Computed values

[PBEsol on rescaled r2SCAN geometries] cubic cobalt monosilicide (space group P2_13), isolated [110] nanowire with a diameter of 1 nm, made, 46 atoms per unit cell, composition Co23Si23, competing magnetic state with local moments up to 1.18 μ_B summing to 4.25 μ_B: relative energy per 46-atom cell (above its spin state with moments of up to 1.18 μB that sum to 4.19 μB) = 0.002 eV